Pd13Si2 (010) surface (space group P-1), film thickness 12.0 Å by HSE06 (remark: doubtful: it includes the strain energy of another functional's geometry) => surface energy σ 1.41 J/m²
Ti3CuZn2 (110) surface (space group P4/mmm), film thickness 3.9 Å by N12 (remark: doubtful: it includes the strain energy of another functional's geometry) => surface energy σ 1.87 J/m²
CoAgAl2 (110) surface (space group Fm-3m), film thickness 4.2 Å by PBEsol => surface energy σ 1.30 J/m²
BSi2P (110) surface (space group I-42d), film thickness 8.8 Å by r2SCAN+D4 => surface energy σ 2.07 J/m²
LaNi4Si2 (space group I4/mcm), (101) surface, 12.8 Å film by PBEsol => surface energy σ 1.78 J/m²
AgCu2AuSn2 (010) surface (space group Cmcm), film thickness 18.9 Å by HSE06 (remark: doubtful: it includes the strain energy of another functional's geometry) => surface energy σ 0.62 J/m²
beta-osmium tetraphosphide (001) surface (space group P-1), film thickness 4.7 Å by optB88-vdW (remark: doubtful: it includes the strain energy of another functional's geometry) => surface energy σ 1.71 J/m²
Rb2CaSn2Se4 (space group C2/m), (010) surface, 8.3 Å film by r2SCAN => surface energy σ 0.31 J/m²